Calculated properties

[r2SCAN+rVV10] Bi3AgLi8 (P63/mcm): net moment = 0.00 μB/atom
[r2SCAN+rVV10] AgGeF3 (P3): net moment = 0.00 μB/atom
[r2SCAN] BaSrZrO4 (Pmmn): net moment = 0.00 μB/atom
[r2SCAN+U] Mo6Al4O15 (P1): net moment = 0.00 μB/atom
[r2SCAN] β-MoSi2 (P6222): net moment = 0.00 μB/atom
[r2SCAN+rVV10] ZnZrTe3 (Pm): net moment = 0.00 μB/atom
[r2SCAN] Zr3V5Bi (Ama2) (remark: the magnetic order is undecided): net moment = 0.14 μB/atom
[r2SCAN] W4B (Pmmm): net moment = 0.00 μB/atom
[r2SCAN] Cu5Fe3 (I4/mmm): net moment = 0.00 μB/atom
[r2SCAN+U] Ni2TiSiO6 (Pna21): net moment = 0.00 μB/atom
[r2SCAN] Ga9W (Cmme): net moment = 0.00 μB/atom
[r2SCAN] In7Ge3 (P21/m): net moment = 0.00 μB/atom